dissociation of CrBr₂ into CrBr and Br in the gas phase / r²SCAN-D4//ωB97X-D3(BJ) (remark: not checked against measurements) / bond cleavage energy at 0 K: 3.24 eV
AlCo (Pm-3m, #221), unsupported nanowire of diameter 1.26 nm with its axis along [111], made, 54-atom Al₂₇Co₂₇ repeat unit, axial transport at 300 K, atomic-sphere projection / PBEsol (remark: functionals differ widely on its moments; the k-mesh may miscount a channel) / ballistic conductance fraction at undercoordinated sites: 72.0 %
amorphous Si2N2O with 1.7 NH2, 3.4 OH and 3.4 NH per nm², band of the N-H stretch of NH bonded to two Si (2 modes per cell), 1.2 nm² cell / PBEsol (remark: such values missed their lab check in r2SCAN+rVV10; one small patch, and a learned potential made the glass) / intensity-weighted average harmonic wavenumber: 3437 cm^-1
a single Mo adatom on W(110) with Ru in a quarter of its top layer / transition-state theory on r²SCAN+rVV10 (remark: not checked against measurements; the added element's arrangement is assumed) / Γ_hop per path in the easiest direction at 25 °C: 1.5e-05 s⁻¹ / Γ_hop per path in the easiest direction at 100 °C: 0.045 s⁻¹ / Γ_hop per path in the easiest direction at 250 °C: 400 s⁻¹ / Γ_hop per path in the easiest direction at 400 °C: 61000 s⁻¹
freestanding (100)-oriented tetragonal ZrO₂ (P42/nmc) thin film with a thickness of 8 cation layers, indices for (a, b, c) = (3.6, 3.6, 5.2) Å, 3 H₂O(ads) per 37 Å² on each side / LDA on r²SCAN+rVV10 geometries (remark: the same calculation in r2SCAN+rVV10 missed its lab check) / surface energy per unit area (mean of both faces, relative to the crystal and free H2O at 0 K): -0.46 J/m2
In-Ga-Zn oxide (amorphous, 2:1:1 metal atomic ratio), Ga atom (bonded to 4 O at 1.81 to 1.88 Å), melt-quench model no. 1, without defects / HSE06 on r²SCAN geometries (remark: such values missed their lab check; a learned potential made the glass) / ⁷¹Ga quadrupole coupling constant (C_Q): 12.0 MHz
Cl⁻ production by DEA to gas-phase NbCl₅(CO) with NbCl₄(CO) as the neutral fragment / PBE0-D3(BJ)//ωB97X-D3(BJ) (remark: not checked against measurements) / thermochemical threshold at 0 K: -0.70 eV
wurtzite ZnO with Be on 25% of the cation sites, stress-free, one quasi-random Zn36Be12O48 cell, single domain / PBEsol (remark: not checked against measurements) / elastic constant C11: 234 GPa / elastic constant C12: 125 GPa / elastic constant C13: 109 GPa / elastic constant C33: 245 GPa / elastic constant C44: 49 GPa
gas-phase dissociative electron attachment e⁻ + Te(SiMe3)F → TeF + SiMe3⁻ / CCSD(T)//ωB97X-D3(BJ) (remark: not checked against measurements) / thermochemical threshold at 0 K: 1.90 eV
bare (100) face of TiN, C atom (in C3H7Cl2Si; bonded to 2 H, C and Si) of reacted Si(nPr)Cl3 (split into C3H7Cl2Si (on Ti) and Cl (on Ti)), surface coverage 0.86 nm⁻² / r²SCAN+rVV10 (remark: other products may be lower) / carbon–hydrogen bond length: 1.09 Å / C-C bond distance: 1.54 Å / carbon–silicon bond length: 1.88 Å / z coordinate relative to the highest non-hydrogen atom of the slab without adsorbate: 4.2 Å
In-Zn-O in the amorphous phase (In:Zn at. ratio 1:3), defects: none / r²SCAN with semicore states (remark: such values missed their lab check; a learned potential made the glass) / ¹⁷O ⟨abs(C_Q)⟩ (mean over 4 quenched cells): 2.40 MHz / mean ¹⁷O QCC magnitude (C_Q, lowest of 4 quenched configurations): 2.32 MHz / mean absolute ¹⁷O quadrupolar coupling constant C_Q (maximum of 4 quenched samples): 2.57 MHz / scatter (1σ) of the mean size of the quadrupole coupling C_Q of ¹⁷O (over 4 quenched samples): 0.12 MHz / mean size of the quadrupole coupling C_Q of ⁶⁷Zn (mean over 4 quenched samples): 21.3 MHz / mean size of the quadrupole coupling C_Q of ⁶⁷Zn (lowest of 4 quenched samples): 20.4 MHz
the reaction Ru(acac)3(g) + 3/2 H2(g) → Ru(s) + 6 C2H4(g) + 3 CO2(g), acac: acetylacetonate / rev-vdW-DF2 (remark: this method missed its lab check, putting depositions too far uphill) / electronic reaction energy ΔEr: 3.01 eV / reaction free energy at 200 °C with each gas at 1 bar: -2.26 eV / reaction free energy at 300 °C with each gas at 1 bar: -3.30 eV / reaction free energy at 400 °C with each gas at 1 bar: -4.31 eV